Simulation summary

Calculations on Ta6RhNi (space group Pm-3) with r²SCAN yield a formation energy of -0.2 eV per atom. With PET-OMat-S (machine-learned potential), we obtain for LaNiAu2 (space group Cmcm) a formation energy of -0.6 eV per atom. With GGA-PBEsol, we obtain for BeCd3Te4 (space group P-43m) a formation energy of -0.3 eV per atom. Calculations on LaZnGa3 (space group P2_1/m) with PET-OMat-S (machine-learned potential) yield a formation energy of -0.4 eV per atom. With r²SCAN+rVV10, we obtain for ZrIr2 (space group Fd-3m) (remark: doubtful: it includes the strain energy of another functional's geometry) a formation energy of -0.8 eV per atom. With PBEsol+D3(BJ), we obtain for K2SBr5Cl (space group I4mm) a formation energy of -1.3 eV per atom. With GGA-PBEsol, we obtain for Al4Te3SSe2 (space group Cm) a formation energy of -0.6 eV per atom. Calculations on Zr2N2AtI (space group C2/c) with rev-vdW-DF2 yield a formation energy of -1.6 eV per atom. Calculations on TiIr2 (space group Cmmm) with vdW-DF yield a formation energy of -0.8 eV per atom. Calculations on AgCu4 (space group I4/mmm) with GGA-PBEsol yield a formation energy of 0.1 eV per atom. With SevenNet-l3i5 (machine-learned potential), we obtain for ZrIrAl2 (space group Cmcm) a formation energy of -0.9 eV per atom. With GGA-PBEsol, we obtain for SrZn2InGa (space group I4mm) a formation energy of -0.3 eV per atom. With PET-OMAD-S (machine-learned potential), we obtain for Sr2AlGeAs (space group P2_1/m) a formation energy of -0.7 eV per atom. With HSE06, we obtain for Zr2Rh2Ag (space group P4/mbm) (remark: doubtful: it includes the strain energy of another functional's geometry) a formation energy of -0.7 eV per atom. Calculations on Pt4Co3NiGa4 (space group P-1) with GGA-PBEsol yield a formation energy of -0.4 eV per atom. Calculations on V6CoRh (space group Pm-3) with LDA (remark: doubtful: it includes the strain energy of another functional's geometry) yield a formation energy of -0.3 eV per atom. Calculations on MnPtSe4 (space group P2/m) with LDA (remark: doubtful: it includes the strain energy of another functional's geometry) yield a formation energy of -0.3 eV per atom. With GGA-PBEsol, we obtain for Ca2AgCu3P4 (space group P-4m2) a formation energy of -0.5 eV per atom. Calculations on CsLiCu2Br4 (space group I222) with LDA (remark: doubtful: it includes the strain energy of another functional's geometry) yield a formation energy of -1.1 eV per atom. Calculations on Ca6HfSe8 (space group Fm-3m) with r²SCAN yield a formation energy of -2.2 eV per atom. With GGA-PBEsol, we obtain for FeMn2CoNi8 (space group P-31m) a formation energy of 0.0 eV per atom. Calculations on La2Ir3Ni (space group R-3m) with vdW-DF-C09 (remark: doubtful: it includes the strain energy of another functional's geometry) yield a formation energy of -0.6 eV per atom. Calculations on SrIr2In2 (space group P4/nmm) with r²SCAN yield a formation energy of -0.3 eV per atom. With HSE06, we obtain for Sr2Sb2O2Te3 (space group C2/m) a formation energy of -1.4 eV per atom. Calculations on Ba2Ag (space group I4/mmm) with PBEsol+D3(BJ) (remark: doubtful: it includes the strain energy of another functional's geometry) yield a formation energy of -0.1 eV per atom. With r²SCAN, we obtain for Cd2GeAs4 (space group Pnma) a formation energy of -0.2 eV per atom. Calculations on Cs3KNiO4 (space group Cm) with LDA (remark: doubtful: it includes the strain energy of another functional's geometry) yield a formation energy of -1.5 eV per atom. Calculations on Ca6SO2Cl6 (space group P-31m) with GAM (remark: doubtful: it includes the strain energy of another functional's geometry) yield a formation energy of -2.2 eV per atom. With PET-MAD-S 1.6 (machine-learned potential), we obtain for TaRhAl2 (space group P4/mmm) a formation energy of -0.7 eV per atom. Calculations on Mg4Ag5Bi (space group P4/mmm) with r²SCAN yield a formation energy of -0.1 eV per atom. Calculations on HgGeS (space group P3m1) with PET-OMat-S (machine-learned potential) yield a formation energy of -0.1 eV per atom. Calculations on In4BiSb3O8 (space group R-3m) with GGA-PBEsol yield a formation energy of -1.2 eV per atom.